Crystal, Symmetry, Case, Functional, Result, observed
In2Al4P5Sb, "P3m1, #156", -, LDA, calculated maximum gap around the Fermi energy 0.350 eV; calculated gap between the highest occupied and lowest unoccupied levels 0.350 eV, -
KBO2, R-3c, "Si substituting for B, 1 in 12", DD-r²SCANH, calculated maximum gap around the Fermi energy 4.126 eV; calculated gap between the highest occupied and lowest unoccupied levels 4.074 eV; net spin magnetisation per cell 1 μB; max. atomic spin moment m_s 0.130 μB, -
ordered AlP0.5As0.5, "R3, #146", "carbon-for-phosphorus substitution (site 1 of 2), 1/8 substitution", r²SCAN+rVV10, calculated maximum gap around the Fermi energy 1.058 eV; calculated gap between the highest occupied and lowest unoccupied levels 0.000 eV, -
BaTa6O16, "Amm2, #38", -, HSE06, calculated maximum gap around the Fermi energy 3.745 eV; calculated gap between the highest occupied and lowest unoccupied levels 3.745 eV, -
Rh2O3(II)-type Fe2O3, -, "zinc-for-iron substitution, 1/16 substitution", r²SCANh, calculated maximum gap around the Fermi energy 1.097 eV; calculated gap between the highest occupied and lowest unoccupied levels 1.097 eV; net spin magnetisation per cell 72 μB; max. atomic spin moment m_s 4.155 μB, "undoped Fe2O3 (α, corundum type, R-3c): band gap = 2.1 eV"
ordered SiS0.5Se1.5, "Cm, #8", -, SOGGA11, calculated maximum gap around the Fermi energy 2.605 eV; calculated gap between the highest occupied and lowest unoccupied levels 2.605 eV, -
chalcopyrite CuBSe2, -, "zinc-for-copper substitution, 1/10 substitution", mTASK, calculated maximum gap around the Fermi energy 2.223 eV; calculated gap between the highest occupied and lowest unoccupied levels 0.000 eV, -
CaPS3, -, "neutral Ca vacancy in a sheet, 40-atom cell", HSE06, calculated maximum gap around the Fermi energy 3.455 eV; net spin magnetisation per cell 2 μB; max. atomic spin moment m_s 0.203 μB, -